Computed values

Sc₃IrZn [Cmcm, #63], 193Ir Mössbauer resonance by DFT (r2SCAN) → electric quadrupole splitting at the iridium nucleus 0.37 mm/s, Ir-site Vzz 2.23 ×10²¹ V/m², iridium electric field gradient (EFG) asymmetry parameter 0.71
BaIr₂GeB [I4mm, #107], 193Ir Mössbauer resonance by DFT (r2SCAN) → electric quadrupole splitting at the iridium nucleus 4.33 mm/s, Ir-site Vzz 27.1 ×10²¹ V/m², iridium electric field gradient (EFG) asymmetry parameter 0.46
AuInTe [P3m1, #156], 197Au Mössbauer resonance by r2SCAN+rVV10 → electric quadrupole splitting at the gold nucleus -0.07 mm/s
SrIrSn₂ [Cmcm, #63], 193Ir Mössbauer resonance by DFT (r2SCAN) → electric quadrupole splitting at the iridium nucleus -1.51 mm/s, Ir-site Vzz -9.77 ×10²¹ V/m², iridium electric field gradient (EFG) asymmetry parameter 0.16